DFT results

According to PBEsol, Cs2GaH4F in P4/mmm (on the lattice of Cs2AlH4F) has an onset of strong absorption (10 per μm) of 3.559 eV, a reflectance at 589 nm of 10.78 %, a refractive index at 589 nm of 1.977, an extinction coefficient at 589 nm of 0.013, a refractive index at 193 nm of 1.900 and an extinction coefficient at 193 nm of 0.735.
According to PBEsol, ordered Cs0.5Na0.5O4Br0.5Cl0.5 in R3m, #160 has an onset of strong absorption (10 per μm) of 4.695 eV, a reflectance at 589 nm of 7.781 %, a refractive index at 589 nm of 1.774, an extinction coefficient at 589 nm of 0.000, a refractive index at 193 nm of 2.216 and an extinction coefficient at 193 nm of 0.174.
At the PBEsol0 level, AgBaHfKS4 in P-42c, #112 shows an onset of strong absorption (10 per μm) of 4.229 eV, a reflectance at 589 nm of 14.14 %, a refractive index at 589 nm of 2.205, an extinction coefficient at 589 nm of 0.000, a refractive index at 193 nm of 2.260 and an extinction coefficient at 193 nm of 1.223.
According to HSE06, BaBi2O5Pd in P4/mbm, #127 has an onset of strong absorption (10 per μm) of 3.012 eV, a reflectance at 589 nm of 20.67 %, a refractive index at 589 nm of 2.668, an extinction coefficient at 589 nm of 0.000, a refractive index at 193 nm of 2.410 and an extinction coefficient at 193 nm of 1.698.